[r2SCAN+rVV10] amorphous Al2O3 with 7.2 F/nm², ligand transfer F* + SiHCl(CH3)2 → Cl* + SiHF(CH3)2, which hands Cl to a top Al atom (originally bonded to 2 O and 2 F), 1.11 nm² slab cell (remark: one patch of a glass that a learned potential made; the surface is metastable, as it has a lower form): length of the new Cl-Al bond in the product = 2.08 Å